* VTeI (P21/m): r²SCAN+rVV10 average Bader volume per V atom 12.0 Å^3, average Bader volume per Te atom 37.3 Å^3, average Bader volume per I atom 38.0 Å^3
* CaRu4As12 (Im-3): r2SCAN interband contribution to ε_2 at 0.5 eV 38, interband contribution to ε_2 at 0.75 eV 22, interband contribution to ε_2 at 1 eV 11, interband contribution to ε_2 at 1.25 eV 9.7, interband contribution to ε_2 at 1.5 eV 7.0, interband contribution to ε_2 at 2 eV 8.2
* MnCu6Ge2 (C2/m): r2SCAN Cu–Ge nearest-neighbor distance 2.37 Å, shortest Cu–Cu distance 2.51 Å, Mn–Cu nearest-neighbor distance 2.57 Å
* Sn2InCu (R3m): r2SCAN magnitude of C_Q(In) 133 MHz, maximum indium nuclear quadrupole resonance (NQR) frequency 22.2 MHz
* In5Sn (R32): r2SCAN 5p-projected electron count per Sn site in the occupied bands 2.3, occupied Sn 5p band center relative to the Fermi level -3.00 eV
* BiAu2Na4As (Amm2): r2SCAN a-axis hole effective mass 0.10 mₑ, hole effective mass along [001] 1.2 mₑ, hole eff. mass (b direction) 7.7 mₑ
* BaIn2Se4 (Cccm): r²SCAN+rVV10 G-modulus 16.8 GPa, elastic modulus (E) 42.4 GPa, Poisson's ratio ν 0.27, ρ_calc 5.19 g/cm³, bulk modulus 29.5 GPa, A^U 0.41
* VSn3Ba4O12 (I4/mmm): r²SCAN+U mean atomic volume 13.7 Å^3/atom
* Ni3Sc2Si2 (Pbam): r2SCAN unscreened plasma frequency 2.33 eV, square root of the mean-square Fermi velocity 3.03 ×10⁵ m/s, bulk resistivity × electron mean free path 29.6 ×10⁻¹⁶ Ω m², ω_p,min 1.72 eV, maximum plasma frequency 3.04 eV, ρ_0λ along the best axis 18.0 ×10⁻¹⁶ Ω m²
* C22H30MnN12O8 (P-1): r²SCAN+rVV10 ΔH_f -0.32 eV atom⁻¹
* Bi3O4At (P4/mmm): r²SCAN + spin-orbit coupling valence-band spin splitting 0.00 meV, linear-in-k valence-band spin-splitting parameter 0.00 eV Å, CB spin splitting 0.00 meV, conduction band spin splitting parameter α_c 0.00 eV Å
* Ca2TeSe (R-3m): r²SCAN+rVV10 Ca–Se nearest-neighbor distance 3.00 Å, Ca–Te nearest-neighbor distance 3.13 Å
* Pt3PdCa2Si4 (P-4m2): r2SCAN bulk modulus 135 GPa
* Ni12GaGe3 (P4/mmm): r2SCAN average Bader volume per Ni atom 10.7 Å^3, average Bader volume per Ga atom 10.9 Å^3, average Bader volume per Ge atom 12.3 Å^3
* AlTi4C2 (Cmcm): r2SCAN net magnetic moment μ 0.00 μB/atom
* dicobalt boride (I4/mcm): r2SCAN 3d-projected electron count per Co site in the occupied bands 7.8, occupied Co 3d band center relative to the Fermi level -2.80 eV, 2p-projected electron count per B site in the occupied bands 2.7, occupied B 2p band center relative to the Fermi level -5.41 eV
* Cu2AgLaF8 (I-4): r2SCAN silver site moment 0.03 μB
* Zn6Zr2Mg (P6/mmm): r2SCAN G-modulus 61.6 GPa, elastic modulus (E) 152 GPa, Poisson's ratio ν 0.24, ρ_calc 6.54 g/cm³, bulk modulus 95.5 GPa, A^U 0.18
* CsK2VCl6 (R3): r²SCAN+U+rVV10 300 K effective density of valence-band states N_V 1.5e+21 cm⁻³, ΔE to next VB (same spin) 0.00 eV, energy offset to the valence-band maximum of the other spin channel 0.90 eV
* Ta5NbMo4 (P4/mmm): r2SCAN DOS at the Fermi level (SOC included) 0.84 per eV per atom
* Cu3ZrSi2 (C2/m): r2SCAN unscreened plasma frequency 3.86 eV, square root of the mean-square Fermi velocity 5.64 ×10⁵ m/s, bulk resistivity × electron mean free path 19.5 ×10⁻¹⁶ Ω m², ω_p,min 3.53 eV, maximum plasma frequency 4.14 eV, ρ_0λ along the best axis 17.2 ×10⁻¹⁶ Ω m²
* Cu4PtTi (F-43m): r2SCAN DOS at the Fermi level (SOC included) 0.20 per eV per atom, atomisation energy per atom including spin-orbit effects 4.53 eV atom⁻¹
* TiZrB4 (Immm): r2SCAN D(E_F) 0.11 per eV per atom
* InPdTeO6 (P42nm): r2SCAN ΔH_f -1.07 eV atom⁻¹
* KTaI3Cl3 (R3m): r²SCAN+rVV10 average electron effective mass 1.40 mₑ
* Cs3Pr3NpS8 (R-3m): r²SCAN+rVV10 average Bader volume per Cs atom 37.5 Å^3, average Bader volume per Pr atom 20.2 Å^3, average Bader volume per Np atom 19.3 Å^3, average Bader volume per S atom 34.5 Å^3
* KCmNb6Cl18 (R3): r²SCAN+rVV10 3p-projected electron count per K site in the occupied bands 6.0, mean energy of the filled potassium 3p states measured from the valence band edge -14.25 eV, per-atom curium 6d orbital population (occupied states) 1.6, per-atom curium 5f orbital population (occupied states) 7.1, center of gravity of occupied Cm 5f states relative to the valence band edge E_v -3.46 eV, 4d-projected electron count per Nb site in the occupied bands 3.8
* Ga2MgBa5 (I4/mcm): r2SCAN principal component of the electric field gradient at the magnesium site -1.18 ×10²¹ V/m², η of the EFG at Mg 0.52, magnitude of C_Q(Mg) 5.69 MHz, maximum magnesium nuclear quadrupole resonance (NQR) frequency 1.63 MHz, principal component of the electric field gradient at the gallium site -5.57 ×10²¹ V/m², η of the EFG at Ga 0.12
* Au7Cu2Pd2 (Immm): r2SCAN 4d-projected electron count per Pd site in the occupied bands 9.5, occupied Pd 4d band center relative to the Fermi level -2.53 eV, 3d-projected electron count per Cu site in the occupied bands 9.8, occupied Cu 3d band center relative to the Fermi level -2.36 eV, 5d-projected electron count per Au site in the occupied bands 9.8, occupied Au 5d band center relative to the Fermi level -4.19 eV
* SnIrEr (P-62m): r2SCAN unscreened Drude plasma energy 3.63 eV, unscreened plasma energy (minimum over polarisation directions) 2.94 eV, lowest plasmon energy ħω_pl 16.23 eV, solar absorptance α_s (opaque) 50 %, fraction of daylight transmitted by a 10-nm-thick film 31 %, width of the photon-energy range with hyperbolic dispersion 0.00 eV
* Pd3NiV2 (Pmm2): r2SCAN bulk modulus 181 GPa
* SrCuAu4Ga2 (R-3m): r2SCAN 3d-projected electron count per Cu site in the occupied bands 9.8, occupied Cu 3d band center relative to the Fermi level -2.55 eV, 5d-projected electron count per Au site in the occupied bands 9.7, occupied Au 5d band center relative to the Fermi level -4.88 eV, 4s-projected electron count per Ga site in the occupied bands 1.5, occupied Ga 4s band center relative to the Fermi level -6.44 eV